Computed values

Crystal & Space group & observed & Theory & Remark & Result \\
\hline
LaYBC2 & I4mm, no. 107 & - & r²SCAN & elastically unstable & density 5.47 g/cm³ \\
UCoGa5 & P4/mmm, no. 123 & density = 8.88 g/cm³ (HoGa5Co type, single crystal, X-ray density, X-ray diffraction) & r²SCAN & - & density 8.93 g/cm³ \\
Ba2FeTeO6 & C2/m, no. 12 & - & r2SCAN+U & - & density 6.42 g/cm³ \\
ScHf4Rh5 & P4/mmm, no. 123 & - & r²SCAN & elastically unstable & density 12.3 g/cm³ \\
CeZn5 & P6/mmm, no. 191 & - & r²SCAN & - & density 7.41 g/cm³ \\
In2SeS & P3m1 & - & r2SCAN+rVV10 & elastically unstable & density 4.39 g/cm³ \\
Sc7C2Bi3 & Cmmm, no. 65 & - & r²SCAN & - & density 6.57 g/cm³ \\
BaPdRuO6 & P312 & - & r²SCAN & - & density 5.45 g/cm³ \\
Ca2Au3InGe4 & P-4m2, no. 115 & - & r²SCAN & - & density 8.47 g/cm³ \\
CaZn5Ga2 & Immm, no. 71 & - & r²SCAN & - & density 6.05 g/cm³ \\
Ba2Cr2OSe2F2 & I4/mmm, no. 139 & - & r²SCAN & - & density 5.63 g/cm³ \\
Sr2MnNbO6 & C2/m & - & r2SCAN+U & - & density 5.55 g/cm³ \\
Sr2Pt4CuSn3 & P-4m2, no. 115 & - & r²SCAN & - & density 10.3 g/cm³ \\
Sc2PtZn3 & Fmmm, no. 69 & - & r²SCAN & - & density 7.88 g/cm³ \\
SiB6 & R-3m, no. 166 & SiB6 (orthorhombic, Pnnm): density = 2.47 g/cm³ & r²SCAN & - & density 2.38 g/cm³ \\
VMo2O6 & P42/mnm, no. 136 & - & r2SCAN+U & - & density 5.70 g/cm³ \\
In(SeO4)F & C2/m, no. 12 & - & r²SCAN & - & density 4.38 g/cm³ \\
Ca4IrGe & C2/c & - & r²SCAN & - & density 4.20 g/cm³ \\
Ba2ZnAl2 & Immm, no. 71 & - & r²SCAN & elastically unstable & density 4.04 g/cm³ \\
Rh3PdIn4 & R-3m & - & r²SCAN & elastically unstable & density 10.9 g/cm³ \\
Sn3Se & Pmm2, no. 25 & - & r2SCAN+rVV10 & - & density 6.61 g/cm³ \\
Ag2Cr2AsS6 & C2/m, no. 12 & - & r²SCAN & - & density 4.32 g/cm³ \\
BaLaMnS4 & Cmcm & - & r²SCAN & - & density 4.59 g/cm³ \\
Ca2CuAu3Ga4 & P-4m2, no. 115 & - & r²SCAN & - & density 8.59 g/cm³; hydrostatic bulk modulus 82.9 GPa \\
SnTaF7 & P21/m, no. 11 & - & r²SCAN & - & density 5.82 g/cm³ \\
Zn5Ga & P4/mmm, no. 123 & - & r²SCAN & elastically unstable & density 7.40 g/cm³ \\
Zr3Ni2 & P4/mbm & - & r²SCAN & elastically unstable & density 7.31 g/cm³ \\
FeCoAl & P3m1 & - & r²SCAN & - & density 6.75 g/cm³ \\
Ba3Y2MoO9 & Immm & - & r²SCAN & - & density 5.92 g/cm³ \\
Mg2TiRh2 & Cmmm, no. 65 & - & r²SCAN & elastically unstable & density 5.85 g/cm³ \\
InWO4 & Cmmm, no. 65 & - & r2SCAN+U & - & density 8.29 g/cm³ \\
Sr2Ag4Sn3Ge & P-4m2, no. 115 & - & r²SCAN & - & density 6.96 g/cm³ \\